Calculated properties

r2SCAN+rVV10 gives GeAsS (space group P-1) an a-axis lattice thermal conductivity at 300 K (r2SCAN, phonon BTE) of 6.72 W/m·K, a lattice thermal conductivity along the b axis at 300 K (BTE, r2SCAN) of 16.50 W/m·K, a c-axis κ_lat at 300 K from first-principles Boltzmann transport (r²SCAN) of 4.06 W/m·K, a phonon mean free path at 50% cumulative lattice thermal conductivity at 300 K (BTE, r2SCAN) of 53.8 nm, an average lattice thermal conductivity κL at 300 K without isotope scattering (Boltzmann transport equation, r2SCAN) of 8.46 W/m·K and a fractional four-phonon contribution to the inverse lifetime of heat-carrying phonons at 300 K from Boltzmann transport theory at the r2SCAN level of 12.2 %.
r2SCAN, harmonic gives ZrAg2TeO6 (space group R-3) (element: Zr) a r2SCAN rms vibrational amplitude of Zr per Cartesian direction at 298 K of 0.059 Å.
the Bethe-Salpeter equation (on r2SCAN's bands) predicts that TaBi3O8 (space group Pc) has a BSE binding energy of the lowest singlet exciton of 0.210 eV, a ΔEST of 44.8 meV, an energy of the first non-dark singlet exciton relative to the lowest singlet of 0.000 meV and an energy of the first bright exciton relative to the lowest singlet exciton of 0.000 meV.
HSE06 gives CdSe (space group P6_3mc) a lattice thermal conductivity κa at 300 K (Boltzmann transport, HSE06 hybrid functional) of 7.56 W/m·K, a BTE-calculated LTC along the b axis at 300 K using HSE06 of 7.56 W/m·K, a BTE-predicted c-direction phonon thermal conductivity κph at 300 K in HSE06 of 6.63 W/m·K, a phonon mean free path at 50% cumulative lattice thermal conductivity at 300 K (BTE, HSE06) of 219.9 nm, an average isotopically pure lattice thermal conductivity at 300 K (BTE, HSE06) of 7.38 W/m·K and a fraction of the scattering of heat-carrying phonons arising from four-phonon (4ph) processes in an HSE06 Boltzmann transport calculation at 300 K of 30.5 %. Experimentally, CdSe (hexagonal, P63mc) has a thermal conductivity of 6.9 W/(m K) (single crystal, along c, undoped). Experimentally, CdSe (hexagonal, point group 6mm, P63mc) has a thermal conductivity of 6.2 W/(m K) (single crystal, in the basal plane, 293 K).
HSE06, on the structure from r2SCAN+rVV10 predicts that BaTeO3 (space group P2_1/m) has an optical dielectric constant ε∞ calculated with HSE06 of 3.56.
r2SCAN predicts that ScTaRu2 (space group Fm-3m) (species: O2) has an energy released on O2 uptake of 10.66 eV per molecule and a first-step O2 uptake by mass of 5.6 %.
r2SCAN gives GaTi4C3 MAX phase a transport spin polarisation Pt (negative for minority spin) of 0.00 %, a lowest Drude plasma frequency in any crystal direction of 1.64 eV, an ωp (maximum over directions) of 3.66 eV, an electron mean free path–resistivity product λρ_0 of 23.3 10⁻¹⁶ Ω m², a resistivity times electron mean free path along the axis where the product is smallest of 17.2 10⁻¹⁶ Ω m² and a ρλ along the worst axis of 76.9 10⁻¹⁶ Ω m².
r2SCAN gives Ruddlesden-Popper Ba2ZrO4 (space group I4/mmm) an a-axis lattice thermal conductivity at 300 K (r2SCAN, phonon BTE) of 3.95 W/m·K, a lattice thermal conductivity along the b axis at 300 K (BTE, r2SCAN) of 3.95 W/m·K, a c-axis κ_lat at 300 K from first-principles Boltzmann transport (r²SCAN) of 2.95 W/m·K, a phonon mean free path at 50% cumulative lattice thermal conductivity at 300 K (BTE, r2SCAN) of 11.0 nm, an average lattice thermal conductivity κL at 300 K without isotope scattering (Boltzmann transport equation, r2SCAN) of 3.63 W/m·K and a fractional four-phonon contribution to the inverse lifetime of heat-carrying phonons at 300 K from Boltzmann transport theory at the r2SCAN level of 18.2 %.
Boltzmann equation in r2SCAN+U gives NiKIO6 (space group P312) a lattice thermal conductivity anisotropy κ_max/κ_min at 300 K (r2SCAN+U, BTE) of 8.05, a minimum over directions of the lattice thermal conductivity κl at 300 K from Boltzmann transport using r2SCAN with a Hubbard U correction of 1.58 W/m·K, an average frequency-normalised phonon broadening at 300 K at the r2SCAN+U level of 1.0 % and a κl,avg (300 K, phonon BTE, r2SCAN+U) of 9.01 W/m·K.
r2SCAN predicts that Ir5La8Ba (space group C2/m) has a V/N of 33.9 A^3/atom.
r2SCAN gives V2Ba2O7 (space group P-1) a high-frequency relative permittivity of 3.41, a lowest Γ-point optical vibrational wavenumber of 38 1/cm and a frequency of the highest optical mode at the Γ point (LO–TO splitting included) of 954 1/cm.
PBEsol predicts that SnTiSb (space group Fddd) has a ΔHf of -0.40 eV atom⁻¹.
r2SCAN gives In2AuCa (space group Cmcm) a ΔHf of -0.64 eV atom⁻¹.
Boltzmann equation in the hybrid HSE06 gives chalcopyrite AgAlSe2 (space group I-42d) a relative coherence contribution to the lattice thermal conductivity at 300 K (BTE, HSE06) of 10.04 %, a ratio of maximum to minimum directional lattice thermal conductivity at 300 K from the Boltzmann transport equation with HSE06 of 1.18, a HSE06 lattice thermal conductivity along the least conductive direction at 300 K of 1.04 W/m·K, a HSE06 mean relative line width of the phonon modes at 300 K from the Peierls-Boltzmann equation of 3.89 % and a direction-averaged lattice thermal conductivity κ_lat at 300 K from the HSE06 phonon BTE of 1.16 W/m·K.
r2SCAN predicts that Zr4ScN (space group C2/c) has a bulk modulus K of 104 GPa.
Boltzmann transport at a constant relaxation time (r2SCAN's bands fitted to HSE06's, with spin-orbit coupling) predicts that chalcostibite CuSbS2 (space group Pnma) (temperature: 600, bands: hse06, doping: 19) has a Seebeck coefficient at 600 K and an electron concentration of 10¹⁹ cm⁻³ in the constant relaxation time approximation of -504 uV/K, a conductivity mass of electrons (n = 10¹⁹ cm⁻³, T = 600 K) of 0.64 m_0, an n-type complexity factor Nv*K* at 600 K and n = 10¹⁹ cm⁻³ of 7.9, a power factor S²σ at optimal electron doping at 600 K for a relaxation time of 10 fs of 66.9 μW/(cm K²), a peak thermoelectric power factor (PF) for electrons along the most favorable axis at 600 K with a constant relaxation time of 10 fs of 115.7 μW/(cm K²) and a best-to-worst-axis S²σ ratio at 600 K, at the electron concentration that maximises the best-axis S²σ of 11.9.